r2SCAN+rVV10 predicts that the reaction Si-O + H2 → Si-H + H-O of one molecule with one Si-O bond in SiOₓ (amorphous, x = 1.5, cell formula Si44O66) (at one 1.63 Å bond picked as typical, with the attacked Si bonded to 3 O and 1 Si, and the leaving O to 2 Si at an angle of 146° to the bond, with the molecule beside it, before it reacts) (remark: the glass is a bond-switching model) has a Si(attacked)–O(leaving) distance of 1.63 angstrom, a Si–H distance (attacked atom to the molecule's attacking atom) of 4.10 angstrom, a distance between the molecule's attacking and transferred hydrogen atoms of 0.74 angstrom and a leaving O–transferred H separation of 2.48 angstrom. r2SCAN+rVV10 predicts that the reaction Si-O + HBr → Si-Br + H-O of one molecule with one Si-O bond in organosilicate glass (SiCOH) with one methyl group to three Si (modelled as Si30C10O55H30) (at one 1.65 Å bond picked for a low transition state, with the attacked Si bonded to 3 O and 1 C, and the leaving O to 2 Si at an angle of 122° to the bond, with the molecule beside it, before it reacts) (remark: the glass is a bond-switching model) has a Si(attacked)–O(leaving) distance of 1.67 angstrom, a distance from the molecule-derived Br to the attacked Si site of 4.31 angstrom, a distance between the Br of the molecule and the transferred H of 1.44 angstrom and a leaving O–transferred H separation of 2.01 angstrom. r2SCAN+rVV10 gives the reaction Si-O + CH3OH → Si-OCH3 + H-O of one molecule with one Si-O bond in Si36O75H6 model of amorphous SiO2 with a 1:6 OH-to-Si ratio (with the unreacted molecule near a typical 1.61 Å bond between the Si to be attacked (4 O neighbors) and the leaving O (2 Si neighbors, bond angle 156°)) (remark: the glass is a bond-switching model) a Si(attacked)–O(leaving) distance of 1.61 angstrom, a distance from the molecule-derived O to the attacked Si site of 4.58 angstrom, a distance between the O of the molecule and the transferred H of 0.97 angstrom and a leaving O–transferred H separation of 5.19 angstrom.